First-principles data

HSE06 on r²SCAN geometries predicts that an O atom (bonded to 1 Ga and 2 Zn; 2.39 Å from the defect) at an O vacancy (charge 0; the missing O was bonded to 2 Ga and 2 Zn; nearest metals Ga at 1.4 Å, Zn at 1.6 Å, Zn at 2.3 Å, Ga at 2.4 Å and Zn at 3.5 Å) in amorphous InGaZnO4 (remark: such values missed their lab check; a learned potential made the glass; the sign means little, as η is near 1) has a ¹⁷O quadrupole coupling constant (C_Q) of 4.18 MHz.